[HSE06 hybrid DFT] ScHf5N6 (C2/m), neutral N vacancy (site 1 of 2), 36-atom cell: mean density of states in a window of roughly ±0.4 eV centred on EF = 0.252 states/eV per atom
[rMS-RPBEl] AlCa3Mg2 (P2/m, no. 10): mean density of states in a window of roughly ±0.4 eV centred on EF = 0.659 states/eV per atom